When an isolated slab with 8 metal-atom layers built from bulk ferroelectric Pca21 ZrO2 in the (101) orientation (polar c axis, in-plane lattice parameters relaxed, as-cut surface areas, clean surfaces, faces labeled by the as-cut polarization) is calculated with r²SCAN+rVV10 (remark: not checked against measurements; the film left that phase as it relaxed, and what it became depends on the search), the cation interlayer distance d_1,2, counted from the positive polar face is 1.623 Å, the cation interlayer distance d_2,3, counted from the positive polar face is 1.868 Å, the cation interlayer distance d_3,4, counted from the positive polar face is 1.963 Å, the cation interlayer distance d_4,5, counted from the positive polar face is 1.783 Å, the cation interlayer distance d_5,6, counted from the positive polar face is 1.926 Å and the cation interlayer distance d_6,7, counted from the positive polar face is 2.017 Å.